| Compound | Symmetry | Case | Method | Result |
|---|---|---|---|---|
| tetragonal Mo5Ge3 | I4/mcm, tetragonal | [100], [001] shear strain component = +1.5% | DFT-r2SCAN | average nearest-neighbour interatomic distance 2.556 Å; shortest Ge–neighbor distance in the first coordination shell 2.479 Å; distance from Ge to its farthest first-shell neighbor 2.832 Å |
| tetragonal AgNaAl2Te4 | I-4, tetragonal | in the AgCuAl2Te4 lattice | DFT-PBEsol | average nearest-neighbour interatomic distance 2.600 Å; mean distance d_avg of the 4 nearest atoms from the Na site 2.791 Å |
| monoclinic La2AgAs2O | C2/m, monoclinic | ε = +1.6% along [001], all other strain components zero | DFT-HSE06 | average nearest-neighbour interatomic distance 2.494 Å; shortest La–neighbor distance in the first coordination shell 2.377 Å; distance from La to its farthest first-shell neighbor 2.497 Å |
| tetragonal HfPdFeGa | I-4m2, tetragonal | [001], [110] shear strain component = +2.4% | DFT-PBEsol | average nearest-neighbour interatomic distance 2.646 Å; shortest Ga–neighbor distance in the first coordination shell 2.638 Å; distance from Ga to its farthest first-shell neighbor 2.709 Å |
| trigonal Os2Co3Ge | P-3m1, trigonal | in the Fe2Co3Ge lattice | DFT-PBEsol | average nearest-neighbour interatomic distance 2.371 Å; mean distance d_avg of the 14 nearest atoms from the Os site 2.606 Å |
| orthorhombic ordered In0.25Al0.75P | Amm2, orthorhombic | in the GaAl3P4 lattice | DFT-HSE06 | average nearest-neighbour interatomic distance 2.341 Å; mean distance d_avg of the 4 nearest atoms from the In site 2.460 Å |
| rhombohedral MgCdC2N4 | R-3m, rhombohedral | in the MgZnC2N4 lattice | DFT-PBEsol | average nearest-neighbour interatomic distance 1.461 Å; mean distance d_avg of the 6 nearest atoms from the Cd site 2.238 Å |
| Ag4Co3IrTe8 | R-3m | -3% biaxial strain in the (0001) plane, other dimensions held | DFT-r2SCAN | average nearest-neighbour interatomic distance 2.557 Å; shortest Ag–neighbor distance in the first coordination shell 2.633 Å; distance from Ag to its farthest first-shell neighbor 2.651 Å |
| rhombohedral Ru3Te4 | R-3m, rhombohedral | in the Pt3Te4 lattice | r2SCAN+rVV10 | average nearest-neighbour interatomic distance 2.626 Å; mean distance d_avg of the 6 nearest atoms from the Ru site 2.617 Å |
| hexagonal Cd3PdGa3Sn2 | P-62m, hexagonal | in the Mg3PdGa3Sn2 lattice | DFT-PBEsol | average nearest-neighbour interatomic distance 2.697 Å; Cd-site bond distance averaged over the first neighbor shell 2.716 Å |
| Fe3Ni5 | R-3m | +1.6% biaxial strain in the (0001) plane, other dimensions held | DFT-PBEsol | average nearest-neighbour interatomic distance 2.478 Å; shortest Ni–neighbor distance in the first coordination shell 2.474 Å; distance from Ni to its farthest first-shell neighbor 2.507 Å |
| rhombohedral InSbSe2 | R3m, rhombohedral | in the InSbS2 lattice | r2SCAN+rVV10 | average nearest-neighbour interatomic distance 2.874 Å; Se-site bond distance averaged over the first neighbor shell 2.894 Å |
| Ta3Nb4 | R3m | on the lattice of Ta3Mo4 | DFT-r2SCAN | average nearest-neighbour interatomic distance 2.769 Å; Nb-site bond distance averaged over the first neighbor shell 2.848 Å |
| triclinic Mg3PbZn2S6 | P1, triclinic | in the Mg3HgZn2S6 lattice | DFT-PBEsol | average nearest-neighbour interatomic distance 2.386 Å; mean distance d_avg of the 4 nearest atoms from the Pb site 2.768 Å |
| orthorhombic TaV2Si6 | C222, orthorhombic | +3% (001) biaxial strain, out-of-plane dimension fixed | DFT-r2SCAN | average nearest-neighbour interatomic distance 2.511 Å; shortest Ta–neighbor distance in the first coordination shell 2.612 Å; distance from Ta to its farthest first-shell neighbor 2.790 Å |
| hexagonal Co12Ag3Pd | P-6m2, hexagonal | in the Co12Cu3Pd lattice | DFT-PBEsol | average nearest-neighbour interatomic distance 2.379 Å; mean distance d_avg of the 12 nearest atoms from the Ag site 2.554 Å |
| rhombohedral RuGaCl6 | R-3, rhombohedral | +3% (0001) biaxial strain, out-of-plane dimension fixed | DFT-HSE06 | average nearest-neighbour interatomic distance 2.388 Å; shortest Ga–neighbor distance in the first coordination shell 2.416 Å; distance from Ga to its farthest first-shell neighbor 2.416 Å |
| tetragonal Ca2Au5Al2 | P4/mmm, tetragonal | +1% (100) biaxial strain, out-of-plane dimension fixed | DFT-r2SCAN | average nearest-neighbour interatomic distance 2.730 Å; shortest Au–neighbor distance in the first coordination shell 2.531 Å; distance from Au to its farthest first-shell neighbor 3.273 Å |
| Cu2ZnGeTe4 | Ama2 | +1.5% uniaxial strain along [010], other dimensions held | DFT-r2SCAN | average nearest-neighbour interatomic distance 2.593 Å; shortest Zn–neighbor distance in the first coordination shell 2.640 Å; distance from Zn to its farthest first-shell neighbor 2.669 Å |
| monoclinic Sn7S2Se2Te3 | C2/m, monoclinic | ε = +3% along [100], all other strain components zero | DFT-PBEsol | average nearest-neighbour interatomic distance 2.942 Å; shortest Sn–neighbor distance in the first coordination shell 2.853 Å; distance from Sn to its farthest first-shell neighbor 3.432 Å |
| Ca3Ga3Si2SbO14 | P321 | +3% biaxial strain in the (0001) plane, other dimensions held | DFT-HSE06 | average nearest-neighbour interatomic distance 1.838 Å; shortest Ga–neighbor distance in the first coordination shell 1.849 Å; distance from Ga to its farthest first-shell neighbor 1.878 Å |
| tetragonal Ni2B | I4/mcm, tetragonal | [001], [100] shear strain component = +4.5% | DFT-r2SCAN | average nearest-neighbour interatomic distance 2.079 Å; shortest B–neighbor distance in the first coordination shell 2.079 Å; distance from B to its farthest first-shell neighbor 2.147 Å |
| 2H-NbS2 | P6_3/mmc, hexagonal | +2.25% (0001) biaxial strain, out-of-plane dimension fixed | r2SCAN+D3(BJ) | average nearest-neighbour interatomic distance 2.490 Å; shortest S–neighbor distance in the first coordination shell 2.490 Å; distance from S to its farthest first-shell neighbor 2.490 Å |
| Hf2AlN | R3m | on the lattice of Hf2InN | DFT-r2SCAN | average nearest-neighbour interatomic distance 2.454 Å; mean distance d_avg of the 12 nearest atoms from the Al site 3.135 Å |
| cubic Mn4FeRu3Ni4Ga4 | P-43m, cubic | ε = +1.5% along [111], all other strain components zero | DFT-r2SCAN | average nearest-neighbour interatomic distance 2.514 Å; shortest Ni–neighbor distance in the first coordination shell 2.515 Å; distance from Ni to its farthest first-shell neighbor 2.939 Å |
| cubic Rb2TeCl6 | Fm-3m, cubic | in the Rb2TeBr6 lattice | DFT-r2SCAN | average nearest-neighbour interatomic distance 2.847 Å; Cl-site bond distance averaged over the first neighbor shell 2.562 Å |
| In8NAs7 | R3 | +4.5% shear strain between [1-100] and [0001] | DFT-r2SCAN | average nearest-neighbour interatomic distance 2.494 Å; shortest As–neighbor distance in the first coordination shell 2.597 Å; distance from As to its farthest first-shell neighbor 2.822 Å |
| tetragonal ScRhPtSn | I-4m2, tetragonal | +4.5% (110) biaxial strain, out-of-plane dimension fixed | DFT-r2SCAN | average nearest-neighbour interatomic distance 2.933 Å; shortest Sc–neighbor distance in the first coordination shell 2.933 Å; distance from Sc to its farthest first-shell neighbor 3.120 Å |
| cubic Xe | Im-3m, cubic | [001], [110] shear strain component = +1.2% | HSE06+D3 | average nearest-neighbour interatomic distance 4.534 Å |
| trigonal Ca3Mg2Au2P4 | P-3m1, trigonal | [0001], [1-100] shear strain component = +1.2% | DFT-r2SCAN | average nearest-neighbour interatomic distance 2.658 Å; shortest P–neighbor distance in the first coordination shell 2.452 Å; distance from P to its farthest first-shell neighbor 3.040 Å |
| tetragonal Hf3Mn2Pd | P4/mmm, tetragonal | +2% (110) biaxial strain, out-of-plane dimension fixed | DFT-r2SCAN | average nearest-neighbour interatomic distance 2.729 Å; shortest Hf–neighbor distance in the first coordination shell 2.672 Å; distance from Hf to its farthest first-shell neighbor 3.221 Å |
| tetragonal LaY2Co2B2O3 | I4/mmm, tetragonal | +1% (001) biaxial strain, out-of-plane dimension fixed | DFT-r2SCAN | average nearest-neighbour interatomic distance 2.076 Å; shortest Y–neighbor distance in the first coordination shell 2.557 Å; distance from Y to its farthest first-shell neighbor 2.850 Å |